DFT results

| crystal | space group | functional | real part of the relative permittivity at 633 nm | optical dielectric constant (imaginary part, 633 nm) |
|---|---|---|---|---|
| Y2AuZn3Al4 | P-4m2 | r2SCAN meta-GGA | 3.3 | 22 |
| GaRuCrTi | F-43m, No. 216 | r2SCAN meta-GGA | 16 | 28 |
| Y2MgPt3Ga4 | P-4m2 | r2SCAN meta-GGA | -8.3 | 11 |
| CuBiBa2O6 | I4/mmm, No. 139 | r2SCAN meta-GGA | 0.30 | 6.3 |
| PtRu2Ta | P4/mmm, No. 123 | r2SCAN meta-GGA | 18 | 35 |
| Ni2MgYGe2 | P-3m1, No. 164 | r2SCAN meta-GGA | -1.5 | 11 |
| In2Ti8C3N3 | P-3m1, No. 164 | r2SCAN meta-GGA | -0.12 | 25 |
| MnCo2 | Fd-3m | r2SCAN meta-GGA | -2.7 | 21 |
| ZnNi3Hf2 | P4mm, No. 99 | r2SCAN meta-GGA | 12 | 17 |
| Au2MgSr | R-3m, No. 166 | r2SCAN meta-GGA | -9.1 | 9.4 |
| RuTi6Te2 | P-62m, No. 189 | r2SCAN meta-GGA | -1.2 | 23 |
| In3Cu2PdLa3 | P-62m, No. 189 | r2SCAN meta-GGA | 2.8 | 22 |